Calculated properties

| formula | case | functional | remark | E_int at R = 0.35 Å [eV] | E_int at R = 0.4 Å [eV] | E_int at R = 0.45 Å [eV] | E_int at R = 0.5 Å [eV] | E_int at R = 0.6 Å [eV] | E_int at R = 0.7 Å [eV] |
|---|---|---|---|---|---|---|---|---|---|
| isolated neutral Cs–La atom pair | most stable electronic state found, E = 0 for the dissociated atoms | scalar-relativistic PBE0 | not checked against measurements | 10875.8 | 7493.6 | 5348.7 | 3819.9 | 2090.2 | 1273.8 |